Simulation summary

formula; case; method; remark; result
bare Co(0001); "reaction Ru(tmm)(CO)3 → Ru(tmm)(CO)2* + CO* (Ru(tmm)(CO)3 = tricarbonyl(trimethylenemethane)ruthenium) at a full inhibitor layer of ethanol (bound by EtOH → C2H5O* + ½ H2; 5.4 per nm²), 1.47 nm² cell, gas at 10 Pa"; transition-state theory on r²SCAN+rVV10; "not checked against measurements; a spectator ligand has slipped on or left its metal; from a constrained structure, not a true saddle; the inhibitors move aside, over an unknown barrier; the product can fall back, so it assumes a further step that takes 1 s; the top may be a constrained point on the way into the layer; with estimated vibrations"; "log10 of net reaction events per site per second at 150 °C, disregarding competing reactions -14.3; log10 of net reaction events per site per second at 250 °C, disregarding competing reactions -12.7; log10 of net reaction events per site per second at 350 °C, disregarding competing reactions -13.1"
clean Mo(110) surface; "reaction MoOCl4 → MoOCl3* + Cl* at a full inhibitor layer of aniline (bound by aniline → C6H6N* + ½ H2; 2.6 per nm²), less one molecule per cell,, 1.54 nm² cell"; rev-vdW-DF2//r²SCAN+rVV10; "not checked against measurements; its electronic state is in doubt"; energy of the adsorbed products relative to the separated reactants -5.81 eV
the gas-phase dissociative ionization e⁻ + AlH(OtBu) → AlH + OtBu⁺ (rearranged) + 2 e⁻; -; ωB97M-V//ωB97X-D3(BJ); not checked against measurements; minimum energy thermochemically required for the reaction at 0 K 9.16 eV
electron-impact cracking of TeOF2 gas to TeF2⁺ + O + 2e⁻; -; CCSD(T)//ωB97X-D3(BJ); not checked against measurements; minimum energy thermochemically required for the reaction at 0 K 13.67 eV
Cr3Si-type Nb3Sb; r2SCAN structure; DFT-PBEsol; -; "ballistic-limit conductance per cross-sectional area, current crossing the (001) plane 0.232 ×10¹⁵ S/m²; ballistic-limit conductance per cross-sectional area, current crossing the (110) plane 0.240 ×10¹⁵ S/m²; ballistic-limit conductance per cross-sectional area, current crossing the (111) plane 0.247 ×10¹⁵ S/m²"
intermediate in the aqueous cleavage of the B-F bond of [B(OH)2F-F]⁻ by water (helped by HF); "3 further explicit waters, etchant at 1 mol/L, dissociative path; at this point: with the bond broken and nothing in its place"; ωB97M-V/SMD//B3LYP-D4; -; "net atomic charge of the boron centre from intrinsic atomic orbitals 1.05 e; IAO partial charge of the leaving fluorine atom -0.60 e"
the intermediate in the aqueous oxidation of the Si-Ge bond of SiH2(OH)-Ge(SiH3)3 (a cluster model of SiGe) by HO2⁻; "3 further explicit waters, etchant at 1 mol/L, multistep oxidation; at this point: adduct"; B3LYP-D4/C-PCM; -; Si–Ge(leaving group) distance 2.674 angstrom
gaseous BF2Br⁺; doublet, cation of: bromodifluoroborane; ωB97X-D3(BJ); -; zero-point energy correction 0.272 eV
amorphous In-Ga-Zn oxide (In:Ga:Zn = 2:1:1); O atom (bonded to 3 In and 1 Zn at 1.89 to 2.22 Å), defect-free, quenched sample 5; DFT-r2SCAN; "such values missed their lab check; a learned potential made the glass"; "¹⁷O quadrupolar coupling constant C_Q 1.60 MHz; EFG tensor asymmetry 0.81"
a-InGaZnO (In:Ga:Zn = 1:1:2); O atom (neighbours Ga at 1.83 Å (which has 4 O), Zn at 1.92 Å (4 O), Zn at 1.95 Å (4 O)), defect-free, quenched sample 4, 1 eV broadening, energy scale calibrated to ZnO's measured peak; r²SCAN with half a core hole; "such values missed their lab check; a learned potential made the glass"; "oxygen K-edge photoabsorption onset (defined by σ reaching 0.25 Mb) 532.09 eV; centre of gravity of the oxygen K-edge X-ray absorption spectrum over 528–548 eV 538.82 eV; energy of the 1st of 2 peaks in the oxygen K-edge X-ray absorption spectrum 536.9 eV; O K-edge absorption peak energy (2nd of 2 peaks) 539.2 eV"
SiO2(101) surface (α-cristobalite) bearing 4.9 OH/nm² as single silanols; "reaction O-HfCl3* + NH3 → O-HfCl2(NH2)* + HCl (co-reactant's ligand exchange; following O-H* + HfCl4 → O-HfCl3* + HCl; the grafted Hf is bonded to one O and one OH of the surface), 1.63 nm² cell"; transition-state theory on RPBE//r²SCAN+rVV10; "r2SCAN+rVV10 missed its lab check on barriers; the products lie above the transition state; the saddle may be that of another motion"; "log rate (base 10, s⁻¹ per free site) with the gas at 1 Torr as the initial state, at 300 °C -2.9; log rate (base 10, s⁻¹ per free site) with the gas at 1 Torr as the initial state, at 400 °C -1.8; log10 k (s⁻¹) for barrier crossing from the adsorbed state, 100 °C -4.0; log10 k (s⁻¹) for barrier crossing from the adsorbed state, 200 °C -0.1; log10 k (s⁻¹) for barrier crossing from the adsorbed state, 300 °C 2.5; log10 k (s⁻¹) for barrier crossing from the adsorbed state, 400 °C 4.3"
Cl-terminated Si(001)-(2×1) under −1.5% biaxial strain; "reaction GeH4(g) + Cl* → H* + GeH3Cl(g) (exchange with a surface group; the two bonds swap partners) at a surface Si atom, 2.29 nm² cell"; r²SCAN+rVV10; not checked against measurements; "adsorption energy before reaction (negative if bound) -0.14 eV; E(separated products) − E(separated reactants) 0.24 eV; E(adsorbed products) − E(separated reactants), before desorption 0.36 eV"